Calculated properties

Within LAK on r2SCAN geometries, an O atom (bonded to 2 In and 2 Zn; 3.53 Å from the defect) at interstitial H (charge -1; as a hydroxyl; nearest metals Ga at 2.5 Å, In at 2.7 Å, In at 2.9 Å, In at 2.9 Å and Zn at 3.0 Å) in amorphous InGaZnO₄ (remark: such values missed their lab check; a learned potential made the glass; it may ionize in a larger cell; metals trap two of the electrons, and in HSE06 such forms are almost never as stable as charge +1; includes a lasting rearrangement of the glass) is found to have a ¹⁷O quadrupole coupling constant (C_Q) of 1.85 MHz.